Crystal & Space group & Case & Method & Remark & Total net spin on fluorine atoms [electrons] & Total net spin on hafnium atoms [electrons] & Total net spin on oxygen atoms [electrons] & Total net spin on scandium atoms [electrons] \\
\hline
HfO$_2$ & Pca2$_1$ & substitutional Sc impurity at the Hf site adjacent to a substitutional F impurity at the O site, charge -1, spin 1/2, on the O site with 3 Hf at a mean 2.10 Å, about C1 symmetry & PBEsol on HSE06 geometries & this charge is never the stable one; the electron may be partly the host's own & 0.07 & 0.60 & 0.32 & 0.01 \\